Formula & Space group & Theory & Bulk modulus B_0 [GPa] \\
\hline
tetragonal NaAlSnS₄ & I4̄ & DFT-PBEsol & 21 \\
tetragonal ordered NaAgBr₁.₅I₀.₅ & P4/mmm & PBE0 & 27 \\
monoclinic In₄NP₂As & Cm & GFN1-xTB (tight binding) & 62 \\
BaSn3Te4 & Pm-3m & DFT (LDA) & 46 \\
GeAs2 & Pa-3 & PET-OMAD-S (machine-learned potential) & 65 \\
orthorhombic KAuS₂ & Pmmm & PET-OMat-S (machine-learned potential) & 26 \\
cubic Mo₆AgNi & Pm3̄ & DFT-HSE06 & 251 \\
trigonal ScGe₂InSe₅ & P3m1 & rVV10 & 36 \\